{"compound": "Ag3H2F", "space_group": "I4/mmm", "method": "DFT (PBEsol)", "remark": "doubtful", "directionally averaged hole effective mass (harmonic mean) [m_0]": 0.509}
{"compound": "Na4KRbH6", "space_group": "C2/m, No. 12", "method": "TASK", "remark": "doubtful", "directionally averaged hole effective mass (harmonic mean) [m_0]": 2.305}
{"compound": "NaAsSe2", "space_group": "R-3m", "method": "r2SCAN meta-GGA", "remark": "doubtful", "directionally averaged hole effective mass (harmonic mean) [m_0]": 0.820}
{"compound": "Ti2N2O", "space_group": "Cmc21, No. 36", "method": "r2SCAN meta-GGA", "remark": "doubtful", "directionally averaged hole effective mass (harmonic mean) [m_0]": 2.046}